[DFT-LDA] ordered InP₀.₇₅Sb₀.₂₅ (Pmm2): calculated HOMO-LUMO gap = 0.000 eV
[DFT (PBEsol)] Fe₃Sn₇ (Im3̄m), neutral antisite Sn on the Fe sublattice (SnFe), 40-atom cell: calculated HOMO-LUMO gap = 0.000 eV
[r2SCAN meta-GGA] chalcopyrite ZnGeSb₂ (I4̄2d): calculated HOMO-LUMO gap = 0.151 eV
[HSE06 hybrid DFT] NaCl-type strontia, vanadium incorporated on the Sr sublattice, 1 in 16: calculated HOMO-LUMO gap = 2.622 eV, net spin magnetic moment per cell = 3 μB, highest spin moment of any atom = 2.629 μB
[DD-r2SCANH] Li4Sr3Si2N6 (C2/m), neutral Si vacancy, 45-atom cell: calculated HOMO-LUMO gap = 0.000 eV, net spin magnetic moment per cell = 4 μB, highest spin moment of any atom = 0.776 μB
[N12] ordered Sc₂S₂.₅Se₀.₅ (C2/m), Ca incorporated on the Sc sublattice (CaSc) (next to 5 S and 1 Se), 12.5% Ca: calculated HOMO-LUMO gap = 0.000 eV
[BLYP] stannite Cu₂HgSnTe₄, In incorporated on the Cu sublattice (InCu), 1 in 8: calculated HOMO-LUMO gap = 0.000 eV
[r2SCAN meta-GGA] CuGa₅Te₈ (P4̄2m), neutral Te monovacancy (VTe) (next to 3 Ga), 28-atom cell: calculated HOMO-LUMO gap = 0.000 eV
[N12] InSbTe2 (P4/mmm), Si substituting for Sb, 1 in 8: calculated HOMO-LUMO gap = 0.000 eV
[HSE06 hybrid DFT] Ga₇N₄P₃ (Cm), O incorporated on the N sublattice (ON) (site 2 of 4), 1 in 12: calculated HOMO-LUMO gap = 0.000 eV
[HSE06 hybrid DFT] KAuTe (P6₃/mmc), As incorporated on the Te sublattice (AsTe), 1 in 8: calculated HOMO-LUMO gap = 0.000 eV
[HSE06 hybrid DFT] SnSi6 (C2/m), neutral Si vacancy (site 4 of 6), 42-atom cell: calculated HOMO-LUMO gap = 0.000 eV, highest spin moment of any atom = 0.025 μB